DFT results

bare (0001)-oriented cobalt surface, ordered monolayer of the phosphonic acid C8H19O3P (R-PO(OH)2 → RPO3* + H2, R = octyl), surface density 4.76 molecules per nm², 1 in each cell | BEEF-vdW on rev-vdW-DF2 geometries (remark: not checked against measurements) | reaction energy per molecule (from the uncoated surface and the gas, negative if favourable) -1.34 eV | work function of the uncoated surface 5.14 eV
the aqueous equilibrium [Co(C2H3N3)(H2O)5]³⁺ ⇌ [Co(C2H3N3)(OH)(H2O)4]²⁺ + H⁺, ligand, in any protonation state: 1,2,4-triazole | ωB97M-V/SMD//B3LYP-D4 with no outer waters and a literature proton hydration energy (remark: this method missed its lab check; the method's mean absolute error on like measurements is 4.1 log units) | pKa at 25 °C -5.8 | standard Gibbs energy of reaction at 25 °C -33.2 kJ/mol
H adatom overlayer on Al/Sc-terminated Al₃Sc(111), 1.16 nm² of surface per periodic cell | rev-vdW-DF2 | work function (0.9 per nm²) 4.40 eV | mean Bader charge per adsorbate (0.9 per nm²) -0.86 e | work function (3.4 per nm²) 4.31 eV | mean Bader charge per adsorbate (3.4 per nm²) -0.85 e | work function (6.9 per nm²) 4.21 eV | mean Bader charge per adsorbate (6.9 per nm²) -0.83 e
clean Cu(111) vs. β-Si₃N₄(0001) bearing 6.0 OH/nm² and 6.0 NH/nm², initial uptake of (cyclopentadienyl)tris(dimethylamido)hafnium with no inhibitor, precursor pressure at the surface 10 Pa | transition-state theory on optB88-vdW//r2SCAN+rVV10 (no better than guessing on published processes) (remark: r2SCAN+rVV10 missed its lab check on sticking probabilities; first steps on ideal surfaces, not a film's selectivity; the slab has a lower form; this approach missed its lab check on selectivity; uptake on Cu(111) may be too high; uptake on hydroxylated Si3N4 may be too high) | log10 of the uptake rate on Cu(111) over that on hydroxylated Si3N4 (150 °C) -0.1 | log10 of the uptake rate on Cu(111) over that on hydroxylated Si3N4 (250 °C) -0.8 | log10 of the uptake rate on Cu(111) over that on hydroxylated Si3N4 (350 °C) -1.6
bare (111)-oriented gold surface, ordered monolayer of the phosphonic acid C8H19O3P (R-PO(OH)2 → RPO3* + H2, R = octyl) | optB88-vdW on rev-vdW-DF2 geometries (remark: this kind of calculation missed its lab check; without the herringbone reconstruction) | packing density with the lowest energy per molecule (out of 3.43, 3.92 and 4.58) 3.92 molecules/nm²
wurtzite Al0.67Sc0.33N with Si on 6.25% of the cation sites and compensating vacancies on 2.08% of the cation sites, stress-free, one quasi-random Al28Sc16Si3N48 cell, single domain | r2SCAN+rVV10 | clamped-ion piezoelectric constant e33 -0.53 C/m² | internal-strain part of the piezoelectric constant e33 2.93 C/m² | clamped-ion elastic constant C33 375 GPa
HCHO adsorbed on hydroxylated anatase TiO2(001), with 4.7 terminal OH per nm², coverage 0.78 per nm², reacted: CH3O2 (with OH from the surface, on Ti) | ωB97M-V//r2SCAN+rVV10 (remark: not checked against measurements; the real surface's reconstruction is left out; other products may be lower) | reactive adsorption energy from the gas (negative if exothermic) -0.99 eV
the gas-phase silylation MoCl5 + SiH4 → Mo(SiH3)Cl4 + HCl | ωB97M-V//ωB97X-D3(BJ) (ωB97X-V for some structures) (remark: not checked against measurements) | activation enthalpy at 298 K (from separated reactants, doublet path) 79.8 kJ/mol